Simulation summary

* rhombohedral ordered Mg$_{0.8}$Cd$_{0.2}$S (space group R3m), I on the S site (IS) (site 1 of 5), 20% I: DFT-LDA (remark: doubtful) net spin moment of the cell 0.168 μB, largest spin moment on one atom 0.015 μB
* SrZrO3 (space group Pnma), Na substituting for Sr, 12.5% Na: DFT (PBE) (remark: doubtful: the moment doesn't fit the electron count, so bands are partly filled on this k-mesh) net spin moment of the cell 0.890 μB, largest spin moment on one atom 0.044 μB
* MgZnGeO4 (space group C2/m), N substituting for O (site 1 of 3), 4.17% N: DFT (PBE) net spin moment of the cell 0.999 μB, largest spin moment on one atom 0.383 μB
* tetragonal NaH (sodium hydride) (space group I4/mmm), Ba on the Na site (BaNa), under +1% of biaxial strain in the (001) plane, 1 in 16: r2SCAN meta-GGA (remark: doubtful) net spin moment of the cell 1 μB
* monoclinic Al$_{3}$SbP$_{2}$ (space group Cc), neutral P vacancy (VP) (site 2 of 2), 36-atom cell: DFT (PBE) (remark: doubtful: the moment doesn't fit the electron count, so bands are partly filled on this k-mesh) net spin moment of the cell 0.539 μB, largest spin moment on one atom 0.039 μB
* monoclinic MgZn$_{5}$O$_{6}$ (space group Cm), N on the O site (NO) (site 5 of 6), 16.7% N: PBE+D3 (remark: doubtful) net spin moment of the cell 0.101 μB, largest spin moment on one atom 0.064 μB
* trigonal Ga$_{2}$AlPAs$_{2}$ (space group P3m1), neutral Cu interstitial defect (Cu$_{i}$), 24-atom cell: DFT (PBEsol) (remark: doubtful) net spin moment of the cell 0.230 μB, largest spin moment on one atom 0.024 μB
* LiSbBr4 (space group R-3m), neutral Br vacancy (next to 3 Li), 24-atom cell: PBE+D3(BJ) (remark: doubtful: the moment doesn't fit the electron count, so bands are partly filled on this k-mesh) net spin moment of the cell 0.556 μB, largest spin moment on one atom 0.052 μB
* monoclinic Mg$_{2}$GeSiN$_{4}$ (space group Pc), Bi on the Si site (BiSi), 1 in 4: DFT-LDA net spin moment of the cell 0.999 μB, largest spin moment on one atom 0.113 μB
* monoclinic ZnSiO$_{3}$ (zinc metasilicate) (space group C2/m), neutral Zn vacancy (VZn), 30-atom cell: DFT (PBEsol) net spin moment of the cell 2 μB, largest spin moment on one atom 0.242 μB
* trigonal ordered In$_{0.5}$Ga$_{0.5}$N (space group P3m1), neutral N vacancy (VN) (site 3 of 6), 36-atom cell: DFT (PBE) (remark: doubtful) net spin moment of the cell 0.003 μB, largest spin moment on one atom 0.000 μB
* YAlO3 (space group R32), N substituting for O (next to 2 Al and 2 Y), 16.7% N: WC net spin moment of the cell 1 μB, largest spin moment on one atom 0.528 μB
* monoclinic CaV$_{2}$O$_{6}$ (calcium metavanadate) (space group C2/m), Mo on the vanadium site (Mo$_{V}$), 16.7% Mo: DFT (PBE) net spin moment of the cell 1 μB, largest spin moment on one atom 0.372 μB
* pyrophanite (manganese metatitanate) (space group R$\bar{3}$), Fe on the Ti site (FeTi), 1 in 8: DFT (PBEsol) (remark: doubtful: the moment doesn't fit the electron count, so bands are partly filled on this k-mesh) net spin moment of the cell 5.252 μB, largest spin moment on one atom 3.776 μB
* rhombohedral ordered InP$_{0.5}$As$_{0.5}$ (space group R3m), neutral In vacancy (VIn) (next to 1 As and 3 P), 28-atom cell: HSE06 hybrid DFT (remark: doubtful) net spin moment of the cell 3 μB
* rhombohedral ordered Ge$_{1.5}$Si$_{1.5}$N$_{4}$ (space group R$\bar{3}$m), C on the N site (CN) (next to 2 Ge and 2 Si), 3.12% C: DFT (PBEsol) net spin moment of the cell 1 μB, largest spin moment on one atom 0.275 μB
* SbFeO3 (space group R3c), neutral Sb vacancy, 30-atom cell: DFT (PBE) (remark: doubtful) net spin moment of the cell 0.487 μB, largest spin moment on one atom 3.997 μB
* monoclinic TiSiC$_{2}$ (space group Cm), P on the C site (PC) (site 8 of 8), 1 in 24: DFT (PBE) net spin moment of the cell 1 μB, largest spin moment on one atom 0.092 μB
* rhombohedral SnSi$_{13}$ (space group R3), neutral Si vacancy (VSi) (site 1 of 5), 42-atom cell: rVV10 (remark: doubtful) net spin moment of the cell 0.090 μB
* cubic BaTiO3 (space group Pm-3m), neutral Ba vacancy, 35-atom cell: DFT (PBEsol) (remark: doubtful) net spin moment of the cell 2 μB
* CaZnC2O6 (space group R-3), Ga substituting for C, 1 in 8: r2SCAN meta-GGA net spin moment of the cell 1 μB, largest spin moment on one atom 0.159 μB
* KNbO3 (space group Amm2), neutral O vacancy (5-fold site), 30-atom cell: DFT (PBEsol) (remark: doubtful: the moment doesn't fit the electron count, so bands are partly filled on this k-mesh) net spin moment of the cell 0.501 μB, largest spin moment on one atom 0.081 μB
* monoclinic ordered Hf$_{0.5}$Zr$_{0.5}$O$_{2}$ (space group P2$_{1}$/m), F on the O site (FO) (site 3 of 4), 12.5% F: WC net spin moment of the cell 1 μB, largest spin moment on one atom 0.249 μB
* C15 TiCo$_{2}$ (space group Fd$\bar{3}$m), vanadium on the Ti site, 1 in 8: WC (remark: doubtful) net spin moment of the cell 0.014 μB
* willemite-II trisilicon tetranitride, neutral Si vacancy (VSi), 28-atom cell: DFT (PBEsol) net spin moment of the cell 4 μB, largest spin moment on one atom 0.405 μB
* loellingite iron diarsenide, Mn on the Fe site (MnFe), 1 in 8: DFT (PBEsol) net spin moment of the cell 1 μB, largest spin moment on one atom 1.084 μB
* orthorhombic FeTeS (space group Pmn2$_{1}$), Bi on the Te site (BiTe), 12.5% Bi: DFT (PBE) (remark: doubtful: the moment doesn't fit the electron count, so bands are partly filled on this k-mesh) net spin moment of the cell 0.570 μB, largest spin moment on one atom 0.094 μB
* LaYO3 (space group P3m1), neutral La interstitial, 30-atom cell: DFT (PBEsol) (remark: doubtful) net spin moment of the cell 0.100 μB, largest spin moment on one atom 0.021 μB
* cubic Cu$_{2}$O (red copper oxide) (space group Pn$\bar{3}$m), neutral O self-interstitial (O$_{i}$), 24-atom cell: DFT (PBEsol) (remark: doubtful: the moment doesn't fit the electron count, so bands are partly filled on this k-mesh) net spin moment of the cell 1.671 μB, largest spin moment on one atom 0.331 μB
* ScAl3O6 (space group R3), neutral Sc vacancy, 40-atom cell: r2SCAN+rVV10 net spin moment of the cell 3 μB, largest spin moment on one atom 0.494 μB
* tetragonal ScSbO$_{4}$ (space group I$\bar{4}$), F on the O site (FO), 6.25% F: r2SCAN meta-GGA net spin moment of the cell 1 μB, largest spin moment on one atom 0.221 μB
* Mg2GeO4 (space group Fd-3m), neutral Mg vacancy, 28-atom cell: DFT (PBEsol) net spin moment of the cell 2 μB, largest spin moment on one atom 0.266 μB